First-principles data

GW (G0W0 from r²SCAN) run on SrIn2P2 (space group P6_3/mmc) finished: calculated minimum direct band gap = 1.028 eV